Calculations on Cs2KMoBr3F3 (Fmm2) with LDA (remark: doubtful: it includes the strain energy of another functional's geometry) yield a mixing energy relative to Cs2KMoBr6 and Cs2KMoF6 in the Fm-3m structure of 59.42 meV/atom.